PBEsol predicts that intergranular diffusion of Mg along the Σ5 (210)[001] symmetrical tilt boundary in fcc Ir (remark: the same calculation in r2SCAN missed its lab check) has a vacancy-mediated migration barrier of substitutional Mg on Ir sites along [001], as an Mg–vacancy pair of 2.44 eV, a vacancy-mediated migration barrier of substitutional Mg on Ir sites along [1-20], as an Mg–vacancy pair of 2.65 eV, an E_m(Mg_i) along [001], interstitial or interstitialcy of 1.71 eV and an E_m(Mg_i) along [1-20], interstitial or interstitialcy of 2.12 eV.